Computed values

* GaCu (space group No. 12): DFT-r2SCAN ρλ along the worst axis 11.4 ×10⁻¹⁶ Ω m²
* RuZr<sub>2</sub>Y (space group No. 71): DFT-r2SCAN ρλ along the worst axis 16.0 ×10⁻¹⁶ Ω m²
* ZnAuPd (space group No. 8): DFT-r2SCAN ρλ along the worst axis 24.0 ×10⁻¹⁶ Ω m²
* In<sub>4</sub>RuSc<sub>5</sub> (space group No. 123): DFT-r2SCAN ρλ along the worst axis 23.0 ×10⁻¹⁶ Ω m², degree of transport spin polarisation -10 %
* Pu<sub>2</sub>UN<sub>4</sub> (space group No. 55): DFT-r2SCAN ρλ along the worst axis 78.3 ×10⁻¹⁶ Ω m², degree of transport spin polarisation 100 %
* Ba2IrPtAl4 (space group Amm2): DFT-r2SCAN ρλ along the worst axis 35.8 ×10⁻¹⁶ Ω m²
* IrRh<sub>2</sub>Ba<sub>3</sub>O<sub>9</sub> (space group No. 166): DFT-r2SCAN ρλ along the worst axis 66.3 ×10⁻¹⁶ Ω m², degree of transport spin polarisation -96 %
* Rh<sub>4</sub>ZrLa<sub>2</sub>Ge<sub>3</sub> (space group No. 115): DFT-r2SCAN ρλ along the worst axis 39.1 ×10⁻¹⁶ Ω m²
* Ga<sub>4</sub>Ir<sub>2</sub>La<sub>3</sub> (space group No. 12): DFT-r2SCAN ρλ along the worst axis 28.6 ×10⁻¹⁶ Ω m²
* Y<sub>8</sub>GeP<sub>3</sub>S<sub>4</sub> (space group No. 166): DFT-r2SCAN ρλ along the worst axis 20.4 ×10⁻¹⁶ Ω m²
* La2IrAu3Al4 (space group P-4m2): DFT-r2SCAN ρλ along the worst axis 55.8 ×10⁻¹⁶ Ω m²
* Pt<sub>2</sub>ThLu (space group No. 38): DFT-r2SCAN ρλ along the worst axis 20.5 ×10⁻¹⁶ Ω m²
* VRh2Pt3 (space group Fddd): DFT-r2SCAN ρλ along the worst axis 12.7 ×10⁻¹⁶ Ω m², degree of transport spin polarisation 15 %
* SnMg<sub>3</sub> (space group No. 194): DFT-r2SCAN ρλ along the worst axis 12.7 ×10⁻¹⁶ Ω m²
* GaSc<sub>6</sub>As<sub>2</sub> (space group No. 189): DFT-r2SCAN ρλ along the worst axis 51.6 ×10⁻¹⁶ Ω m², degree of transport spin polarisation -16 %
* Zn<sub>5</sub>Tb<sub>4</sub>Ge<sub>6</sub> (space group No. 36): DFT-r2SCAN ρλ along the worst axis 113 ×10⁻¹⁶ Ω m²